First-principles data

## wurtzite gallium(III) nitride (P6₃mc, hexagonal), Pb_Ga, charge 0, spin 1/2, about C3v symmetry, nucleus: Ga with 4 N at 1.92 to 1.95 Å, 1.92 Å from the atom with the most spin, mean of 3 alike
HSE06 results
remark: the isotropic part lacks core polarization
gallium-69 hyperfine parameter along the principal axis of weakest coupling: -19.8 MHz
⁶⁹Ga A-tensor eigenvalue of intermediate magnitude: -21.6 MHz
⁶⁹Ga principal hyperfine coupling constant (largest in magnitude): -22.3 MHz